Task: estimate the PBEsol result for Sc2Ti2Ni8Al3Ga (Cm).
Answer: ΔHf -0.58 eV atom⁻¹

Q: What does vdW-DF2 give for a (100) film of Y2Pd2In (about 8 Å thick)?
A: The density of states within about 0.2 eV of the Fermi energy is 0.668 states/eV per atom.

Q: What does rVV10 give for a sheet of Zr3NbS8 (R-3m) (2 layers)?
A: The density of states within about 0.2 eV of the Fermi energy is 0.424 states/eV per atom.

Q: What does LDA give for La7Bi2SbN2 (I4/mmm)?
A: The density of states within about 0.4 eV of the Fermi energy is 0.692 states/eV per atom.

Q: What does PBEsol give for V3Mo2Ru (P4/mmm) (remark: without LO-TO splitting)?
A: The top zone-centre optical mode is 312 cm-1.

Q: What does HSE06 give for the (1 0 0) facet of SrNi2Si2N (I4/mmm) (9.5 Å slab) (remark: doubtful: it includes the strain energy of another functional's geometry)?
A: The surface energy γ is 1.44 J/m2.

Task: estimate the PBEsol result for Cr replacing vanadium (site 2 of 2) in V3Mo8 (C2/m) (1 out of 9).
Answer: substitutional energy 0.57 eV

Q: What does PBEsol give for Pb replacing Ag (site 1 of 2) in Ag2CuAsS4 (I-4) (1 out of 8)?
A: The calculated maximum bandgap in the neighbourhood of the Fermi energy is 0.501 eV and the calculated E_LUMO − E_HOMO is 0.000 eV.

Q: What does PBEsol give for Ga replacing Cd (site 3 of 3) in Cd7S4Se3 (R3) (1 out of 14)?
A: The calculated E_LUMO − E_HOMO is 0.000 eV.

Task: estimate the HSE12s result for a neutral F interstitial in In2AlSb3 (Pmmn) (24-atom cell).
Answer: density of states within about 0.4 eV of the Fermi energy 0.286 states/eV per atom

Task: estimate the MACE-MPA-0 (machine-learned potential) result for ZnCdAs8 (P-1) (remark: doubtful: the cell and its end members may not have kept one structure).
Answer: CdAs4–ZnAs4 mixing energy (P21/c endmembers as reference) 2.909 meV per atom

Q: What does MS2 give for Ba2CaB2S6 (C2/m)?
A: The electron effective mass is 0.81 m0.

Task: estimate the HSE06 result for the (101) surface of rutile MoO2 (P42/mnm) (10.4 Å film).
Answer: calculated Eg 0.00 eV

Task: estimate the SevenNet-0 (machine-learned potential) result for HfTi4N4 (I4/m).
Answer: atomic volume 11.1 Å^3/atom

Q: What does LDA give for a 2D slab of HfSnPtS6?
A: The ionization potential (IP) is 6.75 eV.

Q: What does r2SCAN give for a neutral missing Ge atom (next to 2 Ge and 2 Si) in ordered Si0.5Ge0.5 (R3) (supercell of 32 atoms)?
A: The average outward displacement of the defect's nearest neighbors is -0.424 angstrom and the largest displacement of a host atom is 1.080 angstrom.

Task: estimate the PBEsol result for a neutral missing vanadium atom in V6IrGa (Pm-3) (supercell of 32 atoms).
Answer: density of states within about 0.4 eV of the Fermi energy 0.982 states/eV per atom

Task: estimate the HSE06 result for the (0001) facet of Ni3Fe (P6_3/mmc) (4.0 Å slab).
Answer: largest atomic spin magnetic moment 3.504 μ_B

Task: estimate the MS0 result for Ag9In2Ga (P4/mmm).
Answer: density of states within about 0.4 eV of the Fermi energy 0.311 states/eV per atom

Task: estimate the HSE06 result for a neutral missing Mn atom in NaMnSi2O6 (C2/c) (supercell of 40 atoms).
Answer: average outward displacement of the defect's nearest neighbors 0.192 angstrom and largest displacement of a host atom 0.535 angstrom

Q: What does r2SCAN give for the (0 1 0) facet of Hf2NbVN4 (Cm) (6.2 Å slab)?
A: The WF is 3.46 eV.

Task: estimate the HSE06 result for Y6Rh5Pd (Cmmm).
Answer: density of states within about 0.4 eV of the Fermi energy 0.407 states/eV per atom

Task: estimate the HSE06 result for the (1 0 0) facet of LaPtPdGa2 (P4/nmm) (6.5 Å slab).
Answer: calculated Eg 0.00 eV

Q: What does PBEsol give for the (1 0 1) facet of Sc2HfIn3 (P4/mmm) (12.2 Å slab)?
A: The surface energy γ is 1.42 J/m2.

Task: estimate the PBEsol+D3(BJ) result for Cs3KRb2S6 (Imm2).
Answer: hole effective mass mh* harmonically averaged over directions 1.928 m0, ω_max(Γ) of the simulation cell 486.4 cm-1 and CsRbS2–CsKS2 mixing energy (Imm2 endmembers as reference) -0.473 meV per atom

Q: What does MACE-MPA-0 (machine-learned potential) give for Cs2Tl3Cl5 (C2/m)?
A: The atomic volume is 39.2 Å^3/atom.

Q: What does r²SCAN0 give for In replacing Sn in cadmium metastannate (P2_1/m) (1 out of 6)?
A: The calculated E_LUMO − E_HOMO is 1.627 eV, the total spin magnetic moment of the cell is 1 μ_B and the largest atomic spin magnetic moment is 0.696 μ_B.

Task: estimate the HSE06 result for a film with its surfaces parallel to the (100) planes of Cd2HgTe3 (film thickness ca. 14 Å, Miller–Bravais indices {11-20} in the hexagonal parent, S substitution at the outermost Te positions).
Answer: calculated Eg 1.61 eV

Q: What does HSE06 give for Ga substituting for Cd in Mg3CdO4 (Cmmm) (1 in 4)?
A: The substitutional energy is 0.50 eV.

Task: estimate the r2SCAN result for the (11-20) facet of rubidium hexafluorohafnate(IV) (P-3m1) (9.1 Å slab).
Answer: calculated minimum vertical band gap 7.108 eV

Q: What does SevenNet-0 (machine-learned potential) give for Fe3Pd4Ni2 (C2/m)?
A: The ΔHf is -0.05 eV atom⁻¹.

Q: What does HISS give for the (0 1 0) facet of Ba2PtAuAl4 (Amm2) (10.7 Å slab)?
A: The calculated Eg is 0.00 eV.